First-principles data

At the PBEsol level, a Se substitutional on O (next to 1 Sn) in Sr4MnSnO8 (space group P4/mmm, No. 123) (substitution level 1/16) (remark: not the ground state) shows an average DOS within approximately ±0.4 eV of the Fermi level of 0.212 states/eV per atom, a near-EF spin polarization of 79.49 %, a total spin magnetic moment of the cell of 6 μ_B and a max. atomic spin moment ms of 2.467 μ_B.

According to LDA, a B substitutional on C in Hf2CN (space group R3m, No. 160) (substitution level 1/7) has an average DOS within approximately ±0.4 eV of the Fermi level of 0.344 states/eV per atom.

According to v2-sregTM, a neutral vacant Pd site (site 3 of 5) in CrPd14Ga (space group P4/mmm, No. 123) (supercell of 32 atoms) has an average DOS within approximately ±0.4 eV of the Fermi level of 1.265 states/eV per atom, a near-EF spin polarization of 16.56 % and a max. atomic spin moment ms of 3.146 μ_B.

At the PBEsol level, TiVO4 (space group Pmma, No. 51) shows an average DOS within approximately ±0.4 eV of the Fermi level of 0.410 states/eV per atom, a near-EF spin polarization of 81.12 % and a max. atomic spin moment ms of 0.819 μ_B.

According to PBEsol, Fe5Al8 (space group I-43m) has an average DOS within approximately ±0.4 eV of the Fermi level of 0.545 states/eV per atom, a near-EF spin polarization of -50.49 % and a max. atomic spin moment ms of 1.797 μ_B.

According to PBEsol, a neutral Mg vacancy (site 1 of 2) in Mg2Au (space group Pnma) (24-atom cell) has an average DOS within approximately ±0.4 eV of the Fermi level of 0.344 states/eV per atom.

According to r²SCAN+SOC, a Sb substitutional on Se (site 4 of 6) in a sheet of PdZrWSe6 (substitution level 1/18) has an average DOS within approximately ±0.4 eV of the Fermi level of 0.267 states/eV per atom.

At the HSE06 level, Hf3Zr3TiN8 (space group R-3m) (remark: doubtful) shows an average DOS within approximately ±0.4 eV of the Fermi level of 0.157 states/eV per atom.